Task: estimate the HSE06 result for ordered Ba0.75Sr0.25O [Pm-3m, no. 221].
Answer: theoretical band gap 3.46 eV

Task: estimate the r2SCAN result for Ba4Cd [I4/mmm].
Answer: theoretical density 3.96 g/cm³, cohesive energy per atom 2.00 eV/atom and Fermi-level density of states 0.78 per eV per atom